DFT results

## orthorhombic BaSrPb2O6 (space group Pmn21, orthorhombic)
r2SCAN with the gap of HSE06, with independent particles results
film's extinction coefficient k at 633 nm: 0.55
film's refractive index n at 633 nm: 2.66

## tetragonal Sr2InTaO6 (space group I4/m, tetragonal)
r2SCAN with the gap of HSE06, with independent particles results
film's extinction coefficient k at 633 nm: 0.00
film's refractive index n at 633 nm: 2.00

## orthorhombic YMoN3 (space group Pna21, orthorhombic)
r2SCAN with the gap of HSE06, with independent particles results
film's extinction coefficient k at 633 nm: 0.00
film's refractive index n at 633 nm: 3.78

## triclinic Na2Bi4O7 (space group P-1, triclinic)
r2SCAN+rVV10 with the gap of HSE06, with independent particles results
film's extinction coefficient k at 633 nm: 0.00
film's refractive index n at 633 nm: 2.22

## rhombohedral NaPb2BiO6 (space group R3, rhombohedral)
r2SCAN with the gap of HSE06, with independent particles results
film's extinction coefficient k at 633 nm: 0.00
film's refractive index n at 633 nm: 2.94

## ZrGe4O10 (space group P-1)
r2SCAN with the gap of HSE06, with independent particles results
film's extinction coefficient k at 633 nm: 0.00
film's refractive index n at 633 nm: 2.00